Simulation summary

| Crystal | Case | Method | Remark | Result |
|---|---|---|---|---|
| In-Zn-O in the amorphous phase (In:Zn at. ratio 2:1) | O atom (neighbours Zn at 2.07 Å (which has 4 O), In at 2.14 Å (6 O), In at 2.18 Å (5 O), In at 2.25 Å (5 O)), no defects, quench #3, broadening = 1 eV, energy calibrated to expt. ZnO peak | r2SCAN with a full core hole | not checked against measurements; a learned potential made the glass | maximum cross-section σ_max of the 1st of 3 O K-edge absorption peaks 1.23 Mb; oxygen K-edge photoabsorption cross section at peak 2 of 3 0.59 Mb; oxygen K-edge X-ray absorption cross section at peak 3 of 3 0.49 Mb |
| amorphous oxide with a metal composition of In:Ga:Zn = 1:2:1 | O atom (neighbours Ga at 1.82 Å (which has 4 O), Ga at 1.86 Å (4 O), In at 2.18 Å (5 O)), no defects, quench #5, broadening = 1 eV, energy calibrated to expt. ZnO peak | r2SCAN with a full core hole | not checked against measurements; a learned potential made the glass | maximum cross-section σ_max of the 1st of 2 O K-edge absorption peaks 1.56 Mb; oxygen K-edge photoabsorption cross section at peak 2 of 2 0.46 Mb |
| amorphous oxide with a metal composition of In:Ga:Zn = 3:2:1 | O atom (neighbours Ga at 1.86 Å (which has 4 O), Ga at 1.93 Å (5 O), In at 2.28 Å (6 O), In at 2.37 Å (6 O)), no defects, quench #8, broadening = 1 eV, energy calibrated to expt. ZnO peak | r2SCAN with half a core hole | not checked against measurements; a learned potential made the glass | maximum cross-section σ_max of the 1st of 3 O K-edge absorption peaks 1.17 Mb; oxygen K-edge photoabsorption cross section at peak 2 of 3 1.02 Mb; oxygen K-edge X-ray absorption cross section at peak 3 of 3 1.05 Mb |
| In-Zn-O in the amorphous phase (In:Zn at. ratio 1:3) | O atom (neighbours Zn at 1.89 Å (which has 3 O), Zn at 2.07 Å (4 O), In at 2.17 Å (6 O), In at 2.26 Å (5 O); 2.56 Å from the defect) at an O vacancy (charge +2; the missing O was bonded to 1 In and 3 Zn; nearest metals Zn at 2.2 Å, Zn at 2.2 Å, In at 2.6 Å, Zn at 2.6 Å and Zn at 3.5 Å), 1 eV line broadening, absolute energy scale set by the measured peak of ZnO | r2SCAN with a full core hole | not checked against measurements; a learned potential made the glass | maximum cross-section σ_max of the 1st of 3 O K-edge absorption peaks 1.03 Mb; oxygen K-edge photoabsorption cross section at peak 2 of 3 0.80 Mb; oxygen K-edge X-ray absorption cross section at peak 3 of 3 0.45 Mb |
| In-Ga-O in the amorphous phase (In:Ga at. ratio 1:1) | O atom (neighbours Ga at 2.00 Å (which has 5 O), In at 2.09 Å (5 O), In at 2.13 Å (6 O)), no defects, quench #7, broadening = 1 eV, energy calibrated to expt. ZnO peak | r2SCAN with half a core hole | not checked against measurements; a learned potential made the glass | maximum cross-section σ_max of the 1st of 3 O K-edge absorption peaks 0.79 Mb; oxygen K-edge photoabsorption cross section at peak 2 of 3 1.23 Mb; oxygen K-edge X-ray absorption cross section at peak 3 of 3 0.94 Mb |
| In-Ga-O in the amorphous phase (In:Ga at. ratio 3:1) | O atom (neighbours In at 2.06 Å (which has 6 O), In at 2.06 Å (5 O), In at 2.17 Å (6 O)), no defects, quench #8, broadening = 1 eV, energy calibrated to expt. ZnO peak | LAK with a full core hole on r2SCAN geometries | not checked against measurements; a learned potential made the glass | maximum cross-section σ_max of the 1st of 3 O K-edge absorption peaks 0.87 Mb; oxygen K-edge photoabsorption cross section at peak 2 of 3 0.79 Mb; oxygen K-edge X-ray absorption cross section at peak 3 of 3 0.42 Mb |
| In-Zn-O in the amorphous phase (In:Zn at. ratio 1:2) | O atom (neighbours Zn at 2.02 Å (which has 4 O), In at 2.14 Å (6 O), In at 2.18 Å (6 O)), no defects, quench #5, broadening = 1 eV, energy calibrated to expt. ZnO peak | r2SCAN with a full core hole | not checked against measurements; a learned potential made the glass | maximum cross-section σ_max of the 1st of 4 O K-edge absorption peaks 1.00 Mb; oxygen K-edge photoabsorption cross section at peak 2 of 4 0.59 Mb; oxygen K-edge X-ray absorption cross section at peak 3 of 4 0.56 Mb; absolute height of the 4th of 4 oxygen K-edge XAS peaks 0.41 Mb |
| In-Zn-O in the amorphous phase (In:Zn at. ratio 5:1) | O atom (neighbours Zn at 2.00 Å (which has 4 O), In at 2.14 Å (5 O), In at 2.19 Å (5 O), In at 2.23 Å (7 O)), no defects, quench #3, broadening = 1 eV, energy calibrated to expt. ZnO peak | r2SCAN with half a core hole | not checked against measurements; a learned potential made the glass | maximum cross-section σ_max of the 1st of 4 O K-edge absorption peaks 1.10 Mb; oxygen K-edge photoabsorption cross section at peak 2 of 4 0.90 Mb; oxygen K-edge X-ray absorption cross section at peak 3 of 4 1.00 Mb; absolute height of the 4th of 4 oxygen K-edge XAS peaks 0.48 Mb |
| Ga-Zn-O in the amorphous phase (Ga:Zn at. ratio 1:5) | O atom (neighbours Zn at 1.87 Å (which has 3 O), Zn at 1.89 Å (4 O), Zn at 1.89 Å (4 O), Zn at 2.20 Å (5 O); 3.66 Å from the defect) at an O vacancy (charge +2; the missing O was bonded to 4 Zn; nearest metals Zn at 2.3 Å, Zn at 2.4 Å, Zn at 2.6 Å, Zn at 3.3 Å and Zn at 3.4 Å), 1 eV line broadening, absolute energy scale set by the measured peak of ZnO | r2SCAN with half a core hole | not checked against measurements; a learned potential made the glass | maximum cross-section σ_max of the 1st of 4 O K-edge absorption peaks 0.97 Mb; oxygen K-edge photoabsorption cross section at peak 2 of 4 1.02 Mb; oxygen K-edge X-ray absorption cross section at peak 3 of 4 0.77 Mb; absolute height of the 4th of 4 oxygen K-edge XAS peaks 0.58 Mb |
| amorphous In-Ga-Zn oxide (In:Ga:Zn = 4:1:1) | O atom (of a hydroxyl; neighbours In at 2.21 Å (which has 6 O), In at 2.25 Å (6 O), In at 2.30 Å (6 O); H at 1.018 Å; 1.02 Å from the defect) at interstitial H (charge +1; as a hydroxyl; nearest metals In at 2.5 Å, In at 2.6 Å, In at 2.6 Å, In at 2.7 Å and Ga at 2.8 Å), 1 eV broadening, energy scale calibrated to ZnO's measured peak | r2SCAN with half a core hole | not checked against measurements; a learned potential made the glass | maximum cross-section σ_max of the 1st of 2 O K-edge absorption peaks 0.91 Mb; oxygen K-edge photoabsorption cross section at peak 2 of 2 1.46 Mb |
| amorphous oxide with a metal composition of In:Ga:Zn = 1:1:4 | O atom (of a hydroxyl; neighbours Zn at 1.97 Å (which has 4 O), Zn at 2.08 Å (5 O), Zn at 2.21 Å (5 O); H at 0.976 Å; 0.98 Å from the defect) at interstitial H (charge +1; as a hydroxyl; nearest metals Zn at 2.4 Å, Zn at 2.5 Å, Zn at 2.5 Å, Zn at 2.7 Å and In at 3.2 Å), 1 eV line broadening, absolute energy scale set by the measured peak of ZnO | LAK with a full core hole on r2SCAN geometries | not checked against measurements; a learned potential made the glass | maximum cross-section σ_max of the 1st of 2 O K-edge absorption peaks 1.52 Mb; oxygen K-edge photoabsorption cross section at peak 2 of 2 0.86 Mb |
| In-Ga-O in the amorphous phase (In:Ga at. ratio 2:1) | O atom (neighbours Ga at 1.80 Å (which has 4 O), In at 2.07 Å (5 O), In at 2.32 Å (5 O)), no defects, quench #3, broadening = 1 eV, energy calibrated to expt. ZnO peak | r2SCAN with a full core hole | not checked against measurements; a learned potential made the glass | maximum cross-section σ_max of the 1st of 4 O K-edge absorption peaks 0.81 Mb; oxygen K-edge photoabsorption cross section at peak 2 of 4 0.79 Mb; oxygen K-edge X-ray absorption cross section at peak 3 of 4 0.84 Mb; absolute height of the 4th of 4 oxygen K-edge XAS peaks 0.45 Mb |
| amorphous InGaZnO4 quenched at 270 K/ps | O atom (neighbours Ga at 1.88 Å (which has 4 O), In at 2.08 Å (5 O), Zn at 2.28 Å (5 O), In at 2.36 Å (6 O)), no defects, quench #7, broadening = 1 eV, energy calibrated to expt. ZnO peak | r2SCAN with half a core hole | not checked against measurements; a learned potential made the glass | maximum cross-section σ_max of the 1st of 2 O K-edge absorption peaks 1.01 Mb; oxygen K-edge photoabsorption cross section at peak 2 of 2 0.87 Mb |
| amorphous oxide with a metal composition of In:Ga:Zn = 4:2:3 | O atom (neighbours Ga at 1.92 Å (which has 4 O), Zn at 1.94 Å (4 O), Ga at 1.98 Å (5 O), In at 2.63 Å (5 O); 3.35 Å from the defect) at an O vacancy (charge 0; the missing O was bonded to 2 In and 1 Ga; nearest metals Ga at 1.4 Å, In at 1.8 Å, In at 2.3 Å, Zn at 2.7 Å and Zn at 3.4 Å), 1 eV line broadening, absolute energy scale set by the measured peak of ZnO | r2SCAN with a full core hole | not checked against measurements; a learned potential made the glass | maximum cross-section σ_max of the 1st of 2 O K-edge absorption peaks 1.20 Mb; oxygen K-edge photoabsorption cross section at peak 2 of 2 0.89 Mb |
| amorphous oxide with a metal composition of In:Ga:Zn = 1:1:2 | O atom (neighbours Zn at 1.90 Å (which has 4 O), Zn at 1.92 Å (4 O), Zn at 1.97 Å (4 O), Zn at 2.05 Å (4 O)), no defects, quench #5, broadening = 1 eV, energy calibrated to expt. ZnO peak | r2SCAN with half a core hole | not checked against measurements; a learned potential made the glass | maximum cross-section σ_max of the 1st of 4 O K-edge absorption peaks 1.05 Mb; oxygen K-edge photoabsorption cross section at peak 2 of 4 1.15 Mb; oxygen K-edge X-ray absorption cross section at peak 3 of 4 0.67 Mb; absolute height of the 4th of 4 oxygen K-edge XAS peaks 0.57 Mb |
| amorphous oxide with a metal composition of In:Ga:Zn = 1:3:6 | O atom (neighbours Ga at 1.83 Å (which has 4 O), Ga at 1.85 Å (4 O), Zn at 2.36 Å (5 O)), no defects, quench #5, broadening = 1 eV, energy calibrated to expt. ZnO peak | LAK with a full core hole on r2SCAN geometries | not checked against measurements; a learned potential made the glass | maximum cross-section σ_max of the 1st of 3 O K-edge absorption peaks 1.23 Mb; oxygen K-edge photoabsorption cross section at peak 2 of 3 0.48 Mb; oxygen K-edge X-ray absorption cross section at peak 3 of 3 0.39 Mb |
| In-Ga-O in the amorphous phase (In:Ga at. ratio 1:5) | O atom (of a hydroxyl; neighbours Ga at 1.87 Å (which has 4 O), Ga at 2.06 Å (5 O); H at 0.972 Å; 0.97 Å from the defect) at interstitial H (charge +1; as a hydroxyl; nearest metals Ga at 2.4 Å, Ga at 2.5 Å, Ga at 2.6 Å, Ga at 2.8 Å and Ga at 3.1 Å), 1 eV line broadening, absolute energy scale set by the measured peak of ZnO | r2SCAN with half a core hole | not checked against measurements; a learned potential made the glass; includes a lasting rearrangement of the glass | σ_abs at the only O K-edge peak 1.36 Mb |
| amorphous In-Ga-Zn oxide (In:Ga:Zn = 3:1:2) | O atom (neighbours Ga at 1.98 Å (which has 4 O), Zn at 2.11 Å (4 O), In at 2.12 Å (5 O), Ga at 2.22 Å (5 O); 2.39 Å from the defect) at an O vacancy (charge 0; the missing O was bonded to 3 In and 1 Ga; nearest metals In at 1.5 Å, Ga at 1.8 Å, In at 2.3 Å, In at 2.4 Å and Zn at 3.0 Å), 1 eV broadening, energy scale calibrated to ZnO's measured peak | LAK with a full core hole on r2SCAN geometries | not checked against measurements; a learned potential made the glass; it may ionize in a larger cell | maximum cross-section σ_max of the 1st of 3 O K-edge absorption peaks 0.81 Mb; oxygen K-edge photoabsorption cross section at peak 2 of 3 0.74 Mb; oxygen K-edge X-ray absorption cross section at peak 3 of 3 0.49 Mb |
| amorphous oxide with a metal composition of In:Ga:Zn = 3:1:1 | O atom (neighbours Zn at 1.91 Å (which has 4 O), Zn at 1.97 Å (3 O), In at 2.04 Å (4 O); 2.39 Å from the defect) at an O vacancy (charge 0; the missing O was bonded to 2 In and 2 Zn; nearest metals Zn at 1.6 Å, Zn at 1.8 Å, In at 1.8 Å, In at 2.5 Å and Zn at 3.7 Å), 1 eV line broadening, absolute energy scale set by the measured peak of ZnO | LAK with a full core hole on r2SCAN geometries | not checked against measurements; a learned potential made the glass | maximum cross-section σ_max of the 1st of 3 O K-edge absorption peaks 0.53 Mb; oxygen K-edge photoabsorption cross section at peak 2 of 3 0.64 Mb; oxygen K-edge X-ray absorption cross section at peak 3 of 3 0.86 Mb |
| amorphous In-Zn oxide (In:Zn = 1:5) | O atom (neighbours Zn at 1.96 Å (which has 4 O), Zn at 2.01 Å (4 O), Zn at 2.06 Å (4 O), Zn at 2.08 Å (5 O)), defect-free, quenched sample 3, 1 eV broadening, energy scale calibrated to ZnO's measured peak | r2SCAN with half a core hole | not checked against measurements; a learned potential made the glass | maximum cross-section σ_max of the 1st of 3 O K-edge absorption peaks 1.33 Mb; oxygen K-edge photoabsorption cross section at peak 2 of 3 0.97 Mb; oxygen K-edge X-ray absorption cross section at peak 3 of 3 0.60 Mb |
| amorphous oxide with a metal composition of In:Ga:Zn = 5:1:3 | O atom (neighbours In at 2.06 Å (which has 4 O), In at 2.21 Å (6 O), In at 2.24 Å (5 O), In at 2.25 Å (6 O); 2.52 Å from the defect) at an O vacancy (charge +2; the missing O was bonded to 3 In and 1 Zn; nearest metals Zn at 2.2 Å, In at 2.4 Å, In at 2.5 Å, In at 2.6 Å and In at 3.0 Å), 1 eV line broadening, absolute energy scale set by the measured peak of ZnO | r2SCAN with half a core hole | not checked against measurements; a learned potential made the glass | maximum cross-section σ_max of the 1st of 4 O K-edge absorption peaks 1.06 Mb; oxygen K-edge photoabsorption cross section at peak 2 of 4 1.05 Mb; oxygen K-edge X-ray absorption cross section at peak 3 of 4 0.75 Mb; absolute height of the 4th of 4 oxygen K-edge XAS peaks 0.50 Mb |
| amorphous form of In2O3 | O atom (neighbours In at 2.06 Å (which has 4 O), In at 2.10 Å (5 O), In at 2.21 Å (6 O); 2.65 Å from the defect) at an O vacancy (charge +2; the missing O was bonded to 3 In; nearest metals In at 2.1 Å, In at 2.2 Å, In at 2.5 Å, In at 3.4 Å and In at 3.8 Å), 1 eV line broadening, absolute energy scale set by the measured peak of ZnO | r2SCAN with half a core hole | not checked against measurements; a learned potential made the glass | maximum cross-section σ_max of the 1st of 2 O K-edge absorption peaks 1.22 Mb; oxygen K-edge photoabsorption cross section at peak 2 of 2 0.74 Mb |
| amorphous oxide with a metal composition of In:Ga:Zn = 2:2:1 | O atom (neighbours Ga at 1.91 Å (which has 4 O), Zn at 2.02 Å (4 O), Zn at 2.05 Å (4 O), In at 2.15 Å (5 O)), no defects, quench #8, broadening = 1 eV, energy calibrated to expt. ZnO peak | r2SCAN with half a core hole | not checked against measurements; a learned potential made the glass | maximum cross-section σ_max of the 1st of 4 O K-edge absorption peaks 1.29 Mb; oxygen K-edge photoabsorption cross section at peak 2 of 4 0.92 Mb; oxygen K-edge X-ray absorption cross section at peak 3 of 4 0.81 Mb; absolute height of the 4th of 4 oxygen K-edge XAS peaks 0.48 Mb |
| amorphous oxide with a metal composition of In:Ga:Zn = 10:1:1 | O atom (neighbours In at 2.05 Å (which has 5 O), In at 2.09 Å (6 O), In at 2.10 Å (4 O); 2.18 Å from the defect) at an O vacancy (charge +2; the missing O was bonded to 4 In; nearest metals In at 2.2 Å, In at 2.4 Å, In at 2.7 Å, In at 2.8 Å and In at 3.5 Å), 1 eV line broadening, absolute energy scale set by the measured peak of ZnO | r2SCAN with half a core hole | not checked against measurements; a learned potential made the glass | maximum cross-section σ_max of the 1st of 4 O K-edge absorption peaks 1.05 Mb; oxygen K-edge photoabsorption cross section at peak 2 of 4 0.75 Mb; oxygen K-edge X-ray absorption cross section at peak 3 of 4 0.61 Mb; absolute height of the 4th of 4 oxygen K-edge XAS peaks 0.56 Mb |
| amorphous oxide with a metal composition of In:Ga:Zn = 1:4:1 | O atom (neighbours Ga at 1.84 Å (which has 4 O), Ga at 1.89 Å (4 O), Zn at 1.96 Å (4 O)), no defects, quench #7, broadening = 1 eV, energy calibrated to expt. ZnO peak | r2SCAN with half a core hole | not checked against measurements; a learned potential made the glass | maximum cross-section σ_max of the 1st of 3 O K-edge absorption peaks 1.17 Mb; oxygen K-edge photoabsorption cross section at peak 2 of 3 1.33 Mb; oxygen K-edge X-ray absorption cross section at peak 3 of 3 1.08 Mb |
| amorphous In-Ga-Zn oxide (In:Ga:Zn = 2:3:1) | O atom (neighbours Ga at 1.86 Å (which has 4 O), In at 2.12 Å (6 O), In at 2.30 Å (6 O), Zn at 2.39 Å (5 O)), defect-free, quenched sample 4, 1 eV broadening, energy scale calibrated to ZnO's measured peak | r2SCAN with half a core hole | not checked against measurements; a learned potential made the glass | maximum cross-section σ_max of the 1st of 3 O K-edge absorption peaks 0.91 Mb; oxygen K-edge photoabsorption cross section at peak 2 of 3 1.13 Mb; oxygen K-edge X-ray absorption cross section at peak 3 of 3 0.78 Mb |
| Ga-Zn-O in the amorphous phase (Ga:Zn at. ratio 1:2) | O atom (of a hydroxyl; neighbours Zn at 2.01 Å (which has 4 O), Zn at 2.04 Å (4 O), Zn at 2.05 Å (4 O); H at 0.969 Å; 0.97 Å from the defect) at interstitial H (charge +1; as a hydroxyl; nearest metals Zn at 2.4 Å, Zn at 2.5 Å, Zn at 2.6 Å, Zn at 3.2 Å and Zn at 3.2 Å), 1 eV line broadening, absolute energy scale set by the measured peak of ZnO | r2SCAN with a full core hole | not checked against measurements; a learned potential made the glass | maximum cross-section σ_max of the 1st of 3 O K-edge absorption peaks 1.45 Mb; oxygen K-edge photoabsorption cross section at peak 2 of 3 0.59 Mb; oxygen K-edge X-ray absorption cross section at peak 3 of 3 0.48 Mb |
| In-Ga-O in the amorphous phase (In:Ga at. ratio 1:2) | O atom (neighbours Ga at 1.86 Å (which has 4 O), Ga at 1.96 Å (5 O), Ga at 2.17 Å (5 O), In at 2.28 Å (7 O)), no defects, quench #1, broadening = 1 eV, energy calibrated to expt. ZnO peak | r2SCAN with half a core hole | not checked against measurements; a learned potential made the glass | maximum cross-section σ_max of the 1st of 4 O K-edge absorption peaks 1.08 Mb; oxygen K-edge photoabsorption cross section at peak 2 of 4 1.06 Mb; oxygen K-edge X-ray absorption cross section at peak 3 of 4 1.00 Mb; absolute height of the 4th of 4 oxygen K-edge XAS peaks 0.60 Mb |
| amorphous form of Ga2O3 | O atom (neighbours Ga at 1.79 Å (which has 4 O), Ga at 1.88 Å (5 O), Ga at 1.92 Å (6 O)), no defects, quench #5, broadening = 1 eV, energy calibrated to expt. ZnO peak | r2SCAN with a full core hole | not checked against measurements; a learned potential made the glass | maximum cross-section σ_max of the 1st of 3 O K-edge absorption peaks 1.37 Mb; oxygen K-edge photoabsorption cross section at peak 2 of 3 0.88 Mb; oxygen K-edge X-ray absorption cross section at peak 3 of 3 0.80 Mb |
| Ga-Zn-O in the amorphous phase (Ga:Zn at. ratio 2:1) | O atom (neighbours Ga at 1.83 Å (which has 4 O), Ga at 1.84 Å (5 O), Zn at 2.16 Å (6 O)), no defects, quench #1, broadening = 1 eV, energy calibrated to expt. ZnO peak | r2SCAN with a full core hole | not checked against measurements; a learned potential made the glass | maximum cross-section σ_max of the 1st of 3 O K-edge absorption peaks 1.10 Mb; oxygen K-edge photoabsorption cross section at peak 2 of 3 0.86 Mb; oxygen K-edge X-ray absorption cross section at peak 3 of 3 0.42 Mb |
| amorphous oxide with a metal composition of In:Ga:Zn = 2:1:3 | O atom (neighbours Zn at 1.95 Å (which has 4 O), Zn at 1.96 Å (4 O), Ga at 1.98 Å (5 O), Zn at 2.09 Å (5 O)), no defects, quench #7, broadening = 1 eV, energy calibrated to expt. ZnO peak | r2SCAN with half a core hole | not checked against measurements; a learned potential made the glass | maximum cross-section σ_max of the 1st of 6 O K-edge absorption peaks 0.85 Mb; oxygen K-edge photoabsorption cross section at peak 2 of 6 0.88 Mb; oxygen K-edge X-ray absorption cross section at peak 3 of 6 0.86 Mb; absolute height of the 4th of 6 oxygen K-edge XAS peaks 0.80 Mb; absolute height of the 5th of 6 oxygen K-edge XAS peaks 0.80 Mb; absolute height of the 6th of 6 oxygen K-edge XAS peaks 0.80 Mb |
| Ga-Zn-O in the amorphous phase (Ga:Zn at. ratio 1:1) | O atom (neighbours Ga at 1.89 Å (which has 4 O), Ga at 1.90 Å (4 O), Ga at 1.99 Å (4 O), Zn at 2.48 Å (4 O); 2.62 Å from the defect) at an O vacancy (charge +2; the missing O was bonded to 1 Ga and 3 Zn; nearest metals Ga at 2.2 Å, Zn at 2.7 Å, Zn at 2.8 Å, Zn at 2.8 Å and Zn at 3.1 Å), 1 eV line broadening, absolute energy scale set by the measured peak of ZnO | r2SCAN with half a core hole | not checked against measurements; a learned potential made the glass; includes a lasting rearrangement of the glass | maximum cross-section σ_max of the 1st of 2 O K-edge absorption peaks 1.52 Mb; oxygen K-edge photoabsorption cross section at peak 2 of 2 1.18 Mb |